ZrTi3Ni4In2Sb2 (C2) | GGA-PBEsol | energy of mixing from Ti2Ni2InSb and Zr2Ni2InSb in the I-42d structure: 12.45 meV/atom
ZrTiNi2InSb (Fdd2) | HSEsol (remark: doubtful: it includes the strain energy of another functional's geometry) | energy of mixing from Ti2Ni2InSb and Zr2Ni2InSb in the I-42d structure: 17.56 meV/atom